DFT results

crystal, system, functional, remark, "log10 of the net turnover frequency in s⁻¹ at 150 °C, neglecting competing reactions", "log10 of the net turnover frequency in s⁻¹ at 250 °C, neglecting competing reactions", "log10 of the net turnover frequency in s⁻¹ at 350 °C, neglecting competing reactions"
OH-terminated amorphous SiO₂ (4.1 OH nm⁻²), "reaction O-H* + Ru(tmm)(CO)3 → O-Ru(CO)3(tmm·H)* (Ru(tmm)(CO)3 = tricarbonyl(trimethylenemethane)ruthenium) at a full inhibitor layer of butyl(dimethylamino)dimethylsilane (bound by SiMe2(nBu)(NMe2) + H* → SiC6H15* + C2H7N; 2.1 per nm²), less one molecule per cell,, 1.45 nm² cell, gas at 10 Pa", transition-state theory on optB88-vdW//r²SCAN+rVV10, "not checked against measurements; from a constrained structure, not a true saddle; one patch of a glass that a learned potential made; the product can fall back, so it assumes a further step that takes 1 s; the slab has a lower form; with estimated vibrations", -5.9, -7.0, -8.2